According to r²SCAN+rVV10, MgGeBi2 (P4/nmm) has an average volume per atom of 26.5 Å³/atom.

At the r²SCAN+rVV10 level, Li6SbH2I (Fm-3m) shows a ΔEf of -0.70 eV atom⁻¹.

At the DFT (r2SCAN) level, ScFe6Ga6 (Immm) shows a maximum local magnetic moment of 2.43 Bohr magnetons, a spontaneous magnetization of 0.84 T, a magnitude of the spin polarization at the Fermi level of 53 % and an energy by which FM order is favored over the best competing order of 7 meV per magnetic atom.

At the r²SCAN+U+rVV10 level, CsBiMnCl6 (P312) (remark: the magnetic order is undecided) shows a magnetic moment per atom of 0.56 Bohr magnetons per atom.

At the r²SCAN+rVV10 level, silver titanyl phosphate (C2/c) (nonmagnetic calculation) shows a ΔEf of -2.40 eV atom⁻¹.

According to DFT (r2SCAN), Be2AlO2N (P63mc) has an average volume per atom of 8.3 Å³/atom.

According to r²SCAN+U, AcTiO3 (Pnma) has a magnetic moment per atom of 0.00 Bohr magnetons per atom.

According to DFT (r2SCAN), Na2CoN (P-3m1) has a magnetic moment per atom of 0.00 Bohr magnetons per atom.

At the DFT (r2SCAN) level, Ti2Mn3Al (Cmcm) shows a ρ_calc of 5.38 g/cc, a cohesive energy of 3.98 eV atom⁻¹ and a DOS at EF of 0.978 per eV per atom.

At the DFT (r2SCAN) level, orthorhombic magnesium silicon nitride (Pna2_1) shows a ΔEf of -1.37 eV atom⁻¹.

According to DFT (r2SCAN), BaGa2MoS6 (C2/c) has a magnetic moment per atom of 0.00 Bohr magnetons per atom.

According to DFT (r2SCAN), Ni3Ga2As (P-6m2) has a ΔEf of -0.35 eV atom⁻¹.